Calculated properties

* ordered MnP0.5As0.5 [Pmc21], biaxially strained by -0.75% in the (001) plane: DFT (PBE) density of states within about 0.2 eV of the Fermi energy 0.544 states/eV per atom, spin polarization ratio near the Fermi energy -51.26 %, largest local magnetic moment (spin contribution) 1.684 μB, energy relative to the unstrained structure 1.439 meV per atom, mean in-plane stress σ∥ (positive = tensile) -2.119 GPa
* Ti6SiSb [P-6m2], at p = 7.5 GPa: revTPSS density of states within about 0.2 eV of the Fermi energy 1.042 states/eV per atom